Simulation summary

r²SCAN predicts that ScMg2 in Cmcm, no. 63 has an E_form of -0.01 eV per atom. AM05 predicts that Li2CoSnS4 in I-42m has a maximum site-projected spin moment of 2.228 μB. GGA-PBEsol gives MnFePdGa in F-43m a Debye temperature from elastic constants of 402.1 K. r2SCAN+D3(BJ) predicts that NbMo3S2Se6 in P3m1, no. 156 (remark: without LO-TO splitting) has a highest Γ-point phonon frequency of 431 cm-1. Experimentally, HgSe (F-43m) has a = 6.08 Å (zincblende) and a density of 8.21 g/cm³ (cubic, 298 K). r²SCAN gives tiemannite (mercury(II) selenide) a unit-cell parameter a of 6.193 angstrom, a crystallographic density Dx of 7.819 g/cm^3, a ⟨dNN⟩ of 2.682 angstrom and an average distance d_avg from Hg to the 4 nearest atoms of 2.682 angstrom. HSE predicts that NaCl-type gallium monotelluride (+2.25% biaxial strain in the (001) plane) has a density of states N(E) averaged over approximately EF ± 0.2 eV of 0.416 states/eV per atom, a mean Fermi velocity ⟨vF⟩ of 10.34 10⁵ m/s, an E_strain of 1.331 meV/atom and an average in-plane normal stress (+ tensile, − compressive) of 1.084 GPa. PET-OMat-S (machine-learned potential) predicts that In3AlAs2Sb2 in P3m1, no. 156 has an E_form of -0.16 eV per atom. DD-r2SCANH+SOC gives LiRhS2 in P-3m1, no. 164 a calculated smallest direct gap of 1.942 eV. r2SCAN+D3(BJ) predicts that InGaS2Se in Cmc21 has a first-shell S bond distance (max.) of 2.708 angstrom. GGA-PBEsol gives Zn3CdO2S2 in C2, no. 5 (+1% biaxial strain in the (001) plane) an E_strain of 1.087 meV/atom and an average in-plane normal stress (+ tensile, − compressive) of 1.078 GPa. r²SCAN gives HfTaAl2 in P4/mmm, no. 123 an atomic volume of 17.5 Å3/atom. r²SCAN predicts that RbCsSe in P4/nmm has a hole conductivity effective mass (directional harmonic mean) of 2.002 m0. mTASK gives Ga4SnAs2Se in I-42m, no. 121 a calculated band gap of 0.96 eV. RS-DDH gives Ba2CaZnC4O12 in Pm a calculated band gap of 7.38 eV. HSE gives AuCd-type MoIr (-2% uniaxial strain along [001]) (remark: doubtful) an E_strain of 10.15 meV/atom. MACE-MPA-0 (machine-learned potential) gives TaCu3 in P-6m2, no. 187 a lowest optical phonon frequency at Γ (imaginary shown as negative) of 50.10 cm-1. mBEEF predicts that La2CuAl in Pmm2, no. 25 has an E_form of -0.27 eV per atom. GGA-PBEsol gives Cd4SSeTe2 in P3m1 an atomic volume of 30.1 Å3/atom. HSE gives PtNi5 in P-6m2, no. 187 (-0.75% biaxial strain in the (0001) plane) (remark: doubtful: the run may have ended in a false, metastable or unconverged electronic or spin state) a magnetic moment per atom of 0.82 Bohr magnetons per atom. GGA-PBEsol gives PdMgSn in F-43m, no. 216 a stiffness matrix element C44 of 29.91 GPa, a polycrystalline Poisson's ratio ν (Hill average) of 0.346, a speed of sound (longitudinal, polycrystalline) of 4.332 km/s, a S-wave velocity of the polycrystalline material of 2.103 km/s and a Debye temperature from elastic constants of 256.7 K. GGA-PBEsol gives LaYMo2N6 in Pm, no. 6 (+2.4% uniaxial strain along [001], other dimensions held) a lowest optical phonon frequency at Γ (imaginary shown as negative) of 44.46 cm-1. GGA-PBEsol predicts that MgZn3S2SeTe in Pm, no. 6 has a bulk modulus of 60 GPa. PBEsol+D3 predicts that ZnBeSi2As4 in I-4, no. 82 has a hole conductivity effective mass (directional harmonic mean) of 0.205 m0. rVV10 gives Cd2Al2S2Se3 in P-3m1, no. 164 a lowest optical phonon frequency at Γ (imaginary shown as negative) of 35.48 cm-1. DFT-LDA gives Al4P2AsSb in Amm2, no. 38 a calculated smallest direct gap of 0.579 eV. DFT-LDA gives LuBiV2O8 in I-4m2, no. 119 a S-wave velocity of the polycrystalline material of 2.700 km/s and a Debye temperature from elastic constants of 385.1 K. r²SCAN gives LaRhGa in Amm2 a density of states N(E) averaged over approximately EF ± 0.4 eV of 0.661 states/eV per atom, a Drude ħω_p (rms average over x, y and z) of 4.582 eV and a bulk resistivity × MFP, directional mean of 12.48 10⁻¹⁶ Ω m². rev-vdW-DF2 predicts that α-nitrogen (N) (at 1.5 GPa) (remark: doubtful: the result may have an error that comes from the set-up or the analysis) has a lowest optical phonon frequency at Γ (imaginary shown as negative) of -56.12 cm-1. r²SCAN gives HfZrMoCu in P4mm, no. 99 a density of states N(E) averaged over approximately EF ± 0.2 eV of 0.853 states/eV per atom, a mean Fermi velocity ⟨vF⟩ of 3.971 10⁵ m/s, a Drude ħω_p (rms average over x, y and z) of 4.933 eV, an in-plane Drude plasma frequency of 4.995 eV, an ωp ∥ c of 4.805 eV and a bulk resistivity × MFP, directional mean of 9.366 10⁻¹⁶ Ω m². PET-MAD-S 1.6 (machine-learned potential) gives MgAg2In in Fm-3m an atomic volume of 18.8 Å3/atom. GGA-PBEsol predicts that Na2LiSe3 in Cm, no. 8 has a bulk modulus of 19 GPa. HSE03 predicts that Mg4S5O3 in R3 has a calculated band gap of 2.97 eV.